DFT results

Within GAM, Te substituting for Sb (TeSb) (site 2 of 4) in CdGa4Sb4Se (Cm, No. 8) (1 in every 12 substituted) is found to have a calculated energy gap between occupied and unoccupied states of 0.000 eV. Bi substituting for Se in Hf2N2Se (Immm) (1 in 5) was studied in PBEsol, where its net spin magnetisation per cell equals 1 Bohr magnetons and its maximum spin magnetic moment on a single atom equals 0.297 Bohr magnetons. Within r2SCAN+rVV10, Al2Zr2TeSe (P4mm, No. 99) is found to have a density of states within about 0.4 eV of the Fermi energy of 0.639 states/eV per atom. A neutral Ru antisite on the Pt site (RuPt) (site 1 of 2) in Mo3RuIrPt (Amm2, No. 38) (calculated in a cell of 36 atoms) was studied in r2SCAN, where its average outward relaxation of the first-neighbor shell around the defect equals -0.021 angstrom and its maximum host-atom displacement Δr_max equals 0.035 angstrom. Within LDA, the (010) face of MoPt2-type WPt2 (5.9 Å thick) is found to have a work function φ of 5.37 eV. Within PBEsol, a neutral Ge vacancy (4-fold site) in Ca2AgZn4Ge3 (P-4m2) (30-atom cell) (remark: doubtful: the cell's symmetry or starting geometry may have kept it from a lower structure) is found to have a density of states within about 0.4 eV of the Fermi energy of 0.354 states/eV per atom. CaCo6As4 (P-6m2) was studied in PBEsol, where its density of states within about 0.4 eV of the Fermi energy equals 0.695 states/eV per atom. The (010) face of KTlCdSnTe4 (I222, No. 23) (4.2 Å thick) was studied in HSE06, where its E_vac − E_CBM equals 4.16 eV. Within TASK, Sn3PtS8 (P-3m1, No. 164) is found to have a hole conductivity effective mass (directional harmonic mean) of 0.743 mₑ. Within r2SCAN, HfRh2Ga (I4/mmm) is found to have a density of states within about 0.4 eV of the Fermi energy of 0.271 states/eV per atom. CaAuAgIn (F-43m) was studied in SG4, where its B_0 equals 72 GPa. Within r2SCAN+SOC, Sr4S3 (R-3m, No. 166) (remark: doubtful: it includes the strain energy of another functional's geometry) is found to have an E_form of -2.09 eV per atom. Within HSE06, Hf2AgPdCu2 (I4/mmm, No. 139) is found to have a V/N of 16.5 Å³ per atom. Within HSE06, the (001) surface of Mg2Sc2Zr (I4/mmm) (11.0 Å film) is found to have a density of states within about 0.2 eV of the Fermi energy of 0.667 states/eV per atom. A neutral Pd monovacancy (VPd) in a sheet of palladium selenite (calculated in a cell of 40 atoms) was studied in BLYP (remark: doubtful: the moment doesn't fit the electron count, so bands are partly filled on this k-mesh), where its net spin magnetisation per cell equals 1.491 Bohr magnetons and its maximum spin magnetic moment on a single atom equals 0.265 Bohr magnetons. Nb substituting for Ti (NbTi) in ordered Hf0.6Ti0.4C (C2/m, No. 12) (1 in every 6 substituted) was studied in r2SCAN+SOC, where its density of states within about 0.4 eV of the Fermi energy equals 0.149 states/eV per atom. Within r2SCAN+D3(BJ), a neutral S interstitial (S_i) in ordered Hf0.5Ti0.5S2 (P2_1/m, No. 11) (36-atom supercell, referenced to the pure elements) is found to have a formation enthalpy of 1.03 eV. Within HSE06, Cs2CoSiO4 (Cmc21) is found to have a calculated largest gap near E_F of 4.401 eV, a calculated energy gap between occupied and unoccupied states of 4.401 eV and a maximum spin magnetic moment on a single atom of 2.656 Bohr magnetons. Within LDA, the (11-20) face of Mo4GaGeC2 (P-6m2, No. 187) (7.7 Å thick) is found to have a work function φ of 4.62 eV. Cu substituting for Ru (CuRu) in Sc3Ru3BP2 (P-62m, No. 189) (11.1% Cu-doped) was studied in r2SCAN+SOC, where its density of states within about 0.4 eV of the Fermi energy equals 0.332 states/eV per atom. Within PBEsol, LaRhIn (P31m, No. 157) is found to have a density of states within about 0.4 eV of the Fermi energy of 0.735 states/eV per atom. Within optB88-vdW, a neutral O monovacancy (VO) (next to 2 B) in stillwellite-type strontium borophosphate (calculated in a cell of 24 atoms) is found to have a calculated largest gap near E_F of 4.633 eV and a calculated energy gap between occupied and unoccupied states of 4.633 eV. Within BEEF-vdW, Pb2SSe (Fmmm) (remark: doubtful: it includes the strain energy of another functional's geometry) is found to have an E_form of -0.61 eV per atom. A neutral N monovacancy (VN) in ordered Zr0.5Ti0.5N (I4_1/amd, No. 141) (calculated in a cell of 32 atoms) was studied in PBEsol, where its density of states within about 0.4 eV of the Fermi energy equals 0.415 states/eV per atom.